First-principles data

Calculations on a Zn atom (bonded to 4 O; 3.76 Å from the defect) at interstitial H (charge -1; as H on metal; nearest metals Zn at 1.8 Å, In at 2.0 Å, Zn at 2.0 Å, Ga at 3.1 Å and Zn at 3.6 Å) in In-Ga-Zn oxide (amorphous, 1:3:2 metal atomic ratio) with LAK on r2SCAN geometries (remark: such values missed their lab check; a learned potential made the glass; usually not the lowest form at this charge; includes a lasting rearrangement of the glass) yield a ⁶⁷Zn NMR quadrupolar coupling parameter C_Q of 14.5 MHz.
Calculations on a Ga atom (bonded to 4 O; 3.92 Å from the defect) at an O vacancy with one H 2.9 Å away (charge -1; as H on metal; the missing O was bonded to 4 Ga; the metals nearest to the vacant site are Ga at 1.4 Å, Ga at 1.5 Å, Ga at 2.4 Å, Ga at 3.5 Å and Ga at 3.8 Å) in amorphous indium-gallium oxide (1:5 In:Ga) with LAK on r2SCAN geometries (remark: such values missed their lab check; a learned potential made the glass; metals trap two of the electrons, and in HSE06 such forms are almost never as stable as charge +1) yield a ⁷¹Ga quadrupolar coupling constant C_Q of 22.7 MHz.
Calculations on the Li-Mg pair (Li$_{\mathrm{i}}$–Mg$_{\mathrm{Si}}$) in α-quartz SiO$_{2}$ (space group P3$_{2}$21, No. 154) (charge 0, spin 1/2, about C1 symmetry, nucleus: O with 2 Si at 1.59 to 1.63 Å, 2.53 Å from the atom with the most spin) with r2SCAN on HSE06 geometries yield a quadrupolar coupling constant χ of oxygen-17 of -4.84 MHz and an integrated spin magnetization in the atom's Voronoi volume of 0.051 electrons.
With GGA-PBEsol, we obtain for a single Cr adatom on Ag(100) (remark: the same calculation in r2SCAN+rVV10 missed its lab check on barriers) an adatom migration barrier for hopping in the most favorable direction of 0.543 eV and a barrier for replacement of a surface-layer atom by the adatom (exchange process) of 0.661 eV.